First-principles data

| formula | symmetry | functional | mean nearest-neighbour (NN) distance of lutetium for a coordination number of 6 [Å] | mean nearest-neighbour (NN) distance of yttrium for a coordination number of 6 [Å] |
|---|---|---|---|---|
| YLuSi2O7 | C2 | DFT (PBE) | 2.247 | 2.286 |